First-principles data

Within DFT-PBEsol, an atomic N adsorbate on the (111)-oriented surface of elemental rhodium (Fm-3m, No. 225) (one nitrogen atom per 8.0 Å of close-packed B ledge (triangular microfacet), attached to 1 Rh at the ledge's edge, 1 in the terrace and 2 at the ledge's foot, on an unreconstructed (332) vicinal face with 12.3 Å terraces) is found to have a vertical position with respect to the bulk-terminated step edge (positive upward) of -0.99 angstrom, a lateral offset from the unrelaxed step edge toward the lower terrace of 1.57 angstrom and a nearest N–Rh separation of 1.94 angstrom. The solute Ge on the (111) surface of Cu (Fm-3m) (unreconstructed, with the A step (close-packed, with a square microfacet), on the vicinal (557) surface with terraces 12.4 Å wide, one Ge per 7.6 Å of step, with Ge attached to the step as an adatom) was studied in DFT-PBEsol, where its vertical position with respect to the bulk-terminated step edge (positive upward) equals -0.12 angstrom, its lateral offset from the unrelaxed step edge toward the lower terrace equals 2.05 angstrom and its nearest Ge–Cu separation equals 2.44 angstrom.